DFT results

Compound	Case	Functional	Remark	Energy relative to the preferred form with site symmetry -43m [eV]	Mean nearest-neighbor distance of Se [Å]	Shortest nearest-neighbor distance of Se [Å]	Longest nearest-neighbor distance of Se [Å]	Displacement of Se from the lattice site [Å]
SiGe (space group F-43m) doped with Se to 1.5×10²¹ cm⁻³ (6.25% substitution of Si)	ordered alloy, periodic array of neutral dopants, at the undoped r2SCAN lattice, a competing form, site symmetry 3m	r2SCAN meta-GGA	not checked against measurements	0.45	2.655	2.483	3.169	0.98